Compound  System  Theory  Remark  Initial mean ICOHP of intact Ag–Ag backbonds, surface Ag later bonded to 3 added F [eV]  Average back-bond ICOHP to Ag after surface modification (unbroken bonds, surface Ag with 3 added F) [eV]
initially clean Ag(111) after adsorption of 27.8 F atoms per nm²  simulation cell with a 0.86 nm² cross-section parallel to the surface  r2SCAN+rVV10  a rebuilt layer, which a real surface needn't reach; from a provisional projection  -0.60  -0.58